TASK run on near-interface Ge vacancy in SiO2/Si0.75Ge0.25(001) (Si0.75Ge0.25 pseudomorphic to Si), 4.7 Å into the Si0.75Ge0.25 from interface 2, at a site bonded to 1 Ge + 3 Si (remark: one site in one model; the defect moves or rebonds away from this site; not converged with the cell's size; the same calculation in HSE06 missed its lab check) finished: transition level above valence band of Si0.75Ge0.25 (-1/-2) = 0.69 eV